Calculated properties

PBEsol predicts that ZnMg₃Cd₂S₆ (P1) has a static dielectric constant of 7.9. PBEsol predicts that InBN₂ (P4̄m2) (P = 4.5 GPa) (remark: doubtful) has a static dielectric constant of 16.9. r2SCAN gives SrH₂CaO₂BrCl (Cm) a static dielectric constant of 7.0. PBEsol predicts that MgCa₅SSe₅ (Cm) has a static dielectric constant of 13.8.